Computed values

According to ωB97M(2) with measured sublimation enthalpies, the reaction Mo(PhEt)2(g) + 16 H2O2(g) → Mo(s) + 16 CO2(g) + 26 H2(g) (PhEt: ethylbenzene) (remark: the same calculation in ωB97M-V missed its lab check) has an enthalpy of reaction at 298 K of -44.65 eV.